a photovoltaic cell's simulation (drift-diffusion, with HSE06's gap and AMSET on r2SCAN's bands) run on BeZn2P2 (P42/nmc), light: sun, lifetime: 1, gap: HSE06, bands: semilocal finished: solar cell efficiency = 8.6 %, open-circuit photovoltage under sunlight = 0.76 V, short-circuit current per unit incident power under solar illumination = 151 mA/W, J–V curve fill factor under solar irradiation = 75 %
r2SCAN meta-GGA run on Mg2SnO4 (P4122) finished: optical dielectric constant calculated with r2SCAN = 3.25
HSE06+SOC run on junction between InGaAs (In fraction 0.4375) and Al0.125Ga0.875As0.625Sb0.375 (substrate: InP(001)) finished: conduction band offset ΔEc (positive if lower in In0.4375Ga0.5625As) = 0.450 eV, valence band offset ΔEv (positive if lower in Al0.125Ga0.875As0.625Sb0.375) = -0.269 eV, calculated Eg(In0.4375Ga0.5625As) = 0.627 eV, calculated Eg(Al0.125Ga0.875As0.625Sb0.375) = 0.809 eV
r2SCAN meta-GGA run on Ta4Ni3B2 (10-11) surface (P-62m) finished: workfunction = 4.27 eV
r2SCAN meta-GGA run on ZrNb2AlC2 (P63/mmc) finished: V/N = 14.1 Å³/atom
r2SCAN+rVV10 with HSE06 band edges run on F-43m AlAs(110) on Fm-3m Rb2Se(110), fit 3 finished: valence band offset ΔEv (positive if lower in Rb2Se) = 0.873 eV, conduction band offset ΔEc (positive if lower in Rb2Se) = 0.222 eV
r2SCAN+rVV10 with HSE06 band edges run on cubic PbF2 (111) on a cubic Si (111) substrate finished: valence band offset ΔEv (positive if lower in Si) = -2.96 eV, conduction band offset ΔEc (positive if lower in Si) = 1.35 eV
r2SCAN+rVV10 with HSE06 band edges run on t-ZrO2 (101) on a trigonal InSiTe3 (0001) substrate finished: valence band offset ΔEv (positive if lower in InSiTe3) = -2.33 eV, conduction band offset ΔEc (positive if lower in InSiTe3) = 2.49 eV
r2SCAN+rVV10 run on film of W (110) on anti-CdI2-type Ta2C (01−11) finished: W_sep = 4.88 J/m^2, adhesion energy Wad (capped at twice the metal's surface energy) = 4.88 J/m^2, contact angle = 75.6 °, film–substrate separation = 2.01 Å
r2SCAN with HSE06 band edges run on BAs (001) covered by Ca (remark: this method failed a lab check: a barrier's change between two contacts on one III–V crystal; this method failed a lab check: a barrier's change between two nitrides or other such compounds on Si or Ge) finished: n-type barrier height = 1.17 eV, p-type barrier height = 0.587 eV
r2SCAN meta-GGA run on BaCuAlSi2S7 (P31) finished: modulus of rigidity = 17 GPa, Young's modulus = 44 GPa
r2SCAN meta-GGA run on GaAl5O9 (P-3) finished: magnetization M = 0.00 Bohr magnetons per atom
r2SCAN+rVV10 with HSE06 band edges run on hexagonal ZnO (10-10) on an orthorhombic AlGaN2 (010) [wurtzite (10-10)] substrate finished: valence band offset ΔEv (positive if lower in AlGaN2) = -0.410 eV, conduction band offset ΔEc (positive if lower in AlGaN2) = -2.28 eV
r2SCAN+rVV10 run on Ti(0001) on ZrO2-ended BaZrO3(001) (cubic perovskite structure) (remark: this method failed a lab check: a work of adhesion's change between two substrates) finished: W_sep = 2.12 J/m^2, adhesion energy Wad (capped at twice the metal's surface energy) = 2.12 J/m^2, contact angle = 96.7 °
a dielectric-dependent hybrid+SOC run on junction between β-(Al0.125Ga0.875)2O3 and β-AlGaO3 (substrate: β-(Al0.125Ga0.875)2O3(010)) finished: conduction band offset ΔEc (positive if lower in β-(Al0.125Ga0.875)2O3) = 0.840 eV, calculated Eg(β-(Al0.125Ga0.875)2O3) = 5.31 eV, calculated Eg(β-AlGaO3) = 6.19 eV
r2SCAN+rVV10 run on film of trigonal La2O3 (0001) on cubic Si (111) finished: smallest cross-interface atomic separation = 1.69 Å
r2SCAN+rVV10 run on film of cubic BaF2 (110) on post-perovskite CaPtO3 (110) finished: W_sep = 1.01 J/m^2, smallest cross-interface atomic separation = 2.07 Å, interfacial dipole = -1.91 eV
r2SCAN+rVV10 run on film of hexagonal Ta2AlC (0001) on zinc-blende BN (110) finished: smallest cross-interface atomic separation = 2.10 Å, interfacial dipole = -0.155 eV
r2SCAN meta-GGA run on zinc-blende GaP (F-43m) finished: K0 = 88 GPa [observed: bulk modulus 88 GPa (293 K)]
r2SCAN+rVV10 with HSE06 band edges run on monoclinic Nb2Se (001)/cubic NaCl (100) (remark: this method failed a lab check: a barrier's change between two metals on one substrate) finished: n-type barrier height = 2.39 eV, p-type barrier height = 4.30 eV
r2SCAN+rVV10 with HSE06 band edges run on P63/mmc RhTe(10-10) on Pmc21 AlGaN2(100) [wurtzite (11-20)] (remark: this method failed a lab check: a barrier's change between two metals on one substrate) finished: n-type barrier height = 2.23 eV, p-type barrier height = 2.16 eV
r2SCAN+rVV10 with HSE06 band edges run on Cmcm TiSi2(010) on I-42d ZnSiAs2(100) (remark: this method failed a lab check: a barrier's change between two metals on one substrate) finished: n-type barrier height = 1.17 eV, p-type barrier height = 0.526 eV
r2SCAN+rVV10 with HSE06 band edges run on H-phase Ti2AlN (0001)/hexagonal BN (0001) (remark: this method failed a lab check: a barrier's change between two metals on one substrate) finished: n-type barrier height = 1.82 eV, p-type barrier height = 3.70 eV
r2SCAN+rVV10 run on Re6ZnAl2 (I4/mmm), partner: MgO(001), face: (0 0 1) finished: work of adhesion to the MgO(001) surface from r2SCAN with the rVV10 van der Waals correction = 2.84 J/m^2, adhesion-to-cohesion ratio for contact with MgO(001) at the r²SCAN-rVV10 level = 0.56